Simulation summary

| formula | symmetry | functional | result |
|---|---|---|---|
| Ba4PdO6 | R-3c | DFT-r2SCAN | average Bader charge of Ba 1.53 e; average Bader charge of Pd 1.31 e; average Bader charge of O -1.23 e |
| monoclinic Ga₁₀PtSr₃O₂₀ | C2/m | DFT-r2SCAN | average Bader charge of Sr 1.68 e; average Bader charge of Pt 1.61 e; average Bader charge of Ga 1.95 e; average Bader charge of O -1.31 e |
| monoclinic Au₂Rb₂P₂S₆ | C2/m | r2SCAN+rVV10 | average Bader charge of Rb 0.84 e; average Bader charge of Au 0.11 e; average Bader charge of P 1.29 e; average Bader charge of S -0.75 e |
| monoclinic AgNiC₂O₆ | C2/c | r2SCAN+U | average Bader charge of Ag 1.10 e; average Bader charge of Ni 1.44 e; average Bader charge of C 2.38 e; average Bader charge of O -1.22 e |
| TaFeSi | Cmcm | DFT-r2SCAN | average Bader charge of Ta 1.12 e; average Bader charge of Fe -0.31 e; average Bader charge of Si -0.81 e |
| tetragonal AlIr₂ScLa | I-4m2 | DFT-r2SCAN | average Bader charge of La 1.57 e; average Bader charge of Sc 1.50 e; average Bader charge of Ir -2.36 e; average Bader charge of Al 1.65 e |
| In2BiSb | P-4m2 | r2SCAN+rVV10 | average Bader charge of In 0.48 e; average Bader charge of Bi -0.43 e; average Bader charge of Sb -0.52 e |
| orthorhombic In₂Zn₉Y₃ | Immm | DFT-r2SCAN | average Bader charge of Y 1.64 e; average Bader charge of Zn -0.48 e; average Bader charge of In -0.30 e |
| hexagonal Ta₃B₂P | P6₃/mmc | DFT-r2SCAN | average Bader charge of Ta 1.55 e; average Bader charge of B -1.67 e; average Bader charge of P -1.31 e |
| triclinic V₂CaK₂O₇ | P-1 | DFT-r2SCAN | average Bader charge of K 0.87 e; average Bader charge of Ca 1.65 e; average Bader charge of V 2.24 e; average Bader charge of O -1.12 e |
| monoclinic Sn₂Ba₆N | P2₁/c | DFT-r2SCAN | average Bader charge of Ba 1.10 e; average Bader charge of Sn -2.21 e; average Bader charge of N -1.84 e |
| C18H48Si4Sn | R3 | r2SCAN+rVV10 | average Bader charge of Sn -0.05 e; average Bader charge of Si 2.17 e; average Bader charge of C -0.50 e; average Bader charge of H 0.01 e |
| triclinic LiVS₂O₈ | P1 | r2SCAN+U | average Bader charge of Li 0.92 e; average Bader charge of V 2.09 e; average Bader charge of S 4.13 e; average Bader charge of O -1.41 e |
| monoclinic NpTl₃S₃ | P2₁/m | r2SCAN+rVV10 | average Bader charge of Tl 0.50 e; average Bader charge of Np 1.88 e; average Bader charge of S -1.13 e |
| hexagonal BiBa₂Li₂P | P-6m2 | r2SCAN+rVV10 | average Bader charge of Li 0.85 e; average Bader charge of Ba 1.27 e; average Bader charge of Bi -2.09 e; average Bader charge of P -2.16 e |
| orthorhombic Co₂FeLa₂ | Immm | DFT-r2SCAN | average Bader charge of La 1.10 e; average Bader charge of Fe -0.34 e; average Bader charge of Co -0.94 e |
| monoclinic PaHg₃Te₂Cl₆ | P2₁/c | r2SCAN+rVV10 | average Bader charge of Hg 0.38 e; average Bader charge of Pa 2.49 e; average Bader charge of Te 0.21 e; average Bader charge of Cl -0.67 e |
| hexagonal ZnHf₄C₂As | P-6m2 | DFT-r2SCAN | average Bader charge of Hf 1.75 e; average Bader charge of Zn -1.10 e; average Bader charge of C -2.25 e; average Bader charge of As -1.41 e |
| Ni2Sn2Sb | P21/m | DFT-r2SCAN | average Bader charge of Ni -0.34 e; average Bader charge of Sn 0.34 e; average Bader charge of Sb 0.00 e |
| tetragonal TaHfN | P4/nmm | DFT-r2SCAN | average Bader charge of Hf 1.90 e; average Bader charge of Ta 0.06 e; average Bader charge of N -1.95 e |
| SrLaI2Br2 | C2/c | r2SCAN+rVV10 | average Bader charge of Sr 1.58 e; average Bader charge of La 1.43 e; average Bader charge of I -0.72 e; average Bader charge of Br -0.78 e |
| monoclinic Ti₂MnTe₄ | C2/m | DFT-r2SCAN | average Bader charge of Mn 0.96 e; average Bader charge of Ti 1.42 e; average Bader charge of Te -0.95 e |
| monoclinic In₃Pt₂Ba₂ | C2/m | DFT-r2SCAN | average Bader charge of Ba 1.20 e; average Bader charge of Pt -1.34 e; average Bader charge of In 0.09 e |
| tetragonal Na₂KAsS₄ | I-42m | r2SCAN+rVV10 | average Bader charge of K 0.83 e; average Bader charge of Na 0.85 e; average Bader charge of As 1.24 e; average Bader charge of S -0.94 e |
| monoclinic SnNi₃Te₅ | P2/m | DFT-r2SCAN | average Bader charge of Ni 0.02 e; average Bader charge of Sn 0.51 e; average Bader charge of Te -0.11 e |
| triclinic Li₂C₂N₈·2H₂O | P-1 | r2SCAN+rVV10 | average Bader charge of Li 0.90 e; average Bader charge of C 1.06 e; average Bader charge of O -1.34 e; average Bader charge of N -0.47 e; average Bader charge of H 0.63 e |
| Li5NCl2 | R-3m | DFT-r2SCAN | average Bader charge of Li 0.87 e; average Bader charge of N -2.49 e; average Bader charge of Cl -0.94 e |
| monoclinic Ga₂Au₁₂Ag₅ | C2/m | DFT-r2SCAN | average Bader charge of Ag 0.25 e; average Bader charge of Au -0.24 e; average Bader charge of Ga 0.79 e |
| rhombohedral Au₄CuMg₂Y | R-3m | DFT-r2SCAN | average Bader charge of Y 1.84 e; average Bader charge of Mg 1.60 e; average Bader charge of Cu 0.23 e; average Bader charge of Au -1.32 e |
| orthorhombic Cr₃AgO₉ | C222₁ | r2SCAN+U | average Bader charge of Ag 0.98 e; average Bader charge of Cr 2.16 e; average Bader charge of O -0.83 e |
| monoclinic Sn₃SrS₄ | Pm | r2SCAN+rVV10 | average Bader charge of Sr 1.52 e; average Bader charge of Sn 1.00 e; average Bader charge of S -1.13 e |
| tetragonal Ti₂HfSi₂ | P4/mbm | DFT-r2SCAN | average Bader charge of Hf 0.86 e; average Bader charge of Ti 1.15 e; average Bader charge of Si -1.58 e |